Relaxed structures from a DFT study of the aqueous cleavage of the Si-H bond of SiH2(SiH3)-H (a cluster model of silicon) by F⁻ with NH4⁺; 3 further explicit waters, its parts already together

They can include metastable forms and fragments. Learned potentials proposed many of the starting structures.

The reactants' complex (1 F, 16 H, 1 N, 3 O and 2 Si atoms, singlet), relaxed in B3LYP-D4 in a continuum of water:
23
pbc="F F F"
Si -2.112 -2.125 0.234
Si -1.361 -0.758 -1.519
H -2.381 -0.716 -2.601
F 0.631 1.294 1.804
N 1.424 2.192 -0.511
O 2.675 -0.283 -1.201
O -1.963 1.228 2.049
O 1.783 -0.971 1.291
H -1.109 -2.178 1.33
H -2.331 -3.509 -0.266
H -3.395 -1.617 0.785
H -0.097 -1.294 -2.089
H -1.119 0.63 -1.048
H 0.637 2.461 -1.11
H 2.074 2.981 -0.439
H 1.07 1.906 0.456
H 1.912 1.367 -0.926
H 2.182 -0.769 -1.879
H 2.35 -0.647 -0.338
H -0.973 1.251 1.935
H -2.316 1.36 1.158
H 1.117 -1.673 1.348
H 1.3 -0.13 1.536

The products' complex (1 F, 16 H, 1 N, 3 O and 2 Si atoms, singlet), relaxed in B3LYP-D4 in a continuum of water:
23
pbc="F F F"
Si 0.624 0.094 1.774
Si -0.804 -1.226 0.433
H -2.648 0.075 3.303
F 0.541 -2.531 0.581
N -0.849 1.837 -1.52
O 1.712 0.733 -1.992
O 2.373 -1.843 -1.234
O -2.062 0.036 0.14
H 2.012 0.156 1.234
H 0.741 -0.478 3.149
H 0.171 1.507 1.943
H -0.621 -1.342 -1.037
H -1.716 -2.175 1.128
H -1.394 1.202 -0.865
H -1.361 1.949 -2.401
H 0.092 1.417 -1.714
H -0.729 2.759 -1.088
H 1.934 -0.192 -1.718
H 1.962 0.785 -2.927
H 3.243 -1.842 -0.808
H 1.745 -2.151 -0.536
H -2.453 0.41 0.944
H -2.512 0.819 3.211

An intermediate (1 F, 16 H, 1 N, 3 O and 2 Si atoms, singlet), relaxed in B3LYP-D4 in a continuum of water:
23
pbc="F F F"
Si -1.522 1.284 -0.927
Si -2.934 -0.007 0.432
H -2.617 -1.445 0.67
F -1.753 0.339 1.966
N 2.202 0.023 -1.588
O 0.586 -2.027 -0.566
O 0.587 -0.707 1.84
O 2.448 1.121 0.988
H -0.251 1.783 -0.33
H -1.14 0.512 -2.148
H -2.259 2.485 -1.423
H -3.887 -0.28 -0.767
H -3.975 0.656 1.27
H 2.399 0.525 -0.688
H 3.076 -0.333 -1.99
H 1.558 -0.775 -1.366
H 1.759 0.659 -2.258
H -0.331 -2.107 -0.868
H 0.528 -1.623 0.336
H -0.325 -0.303 1.942
H 0.744 -1.223 2.645
H 3.293 0.962 1.434
H 1.814 0.48 1.396
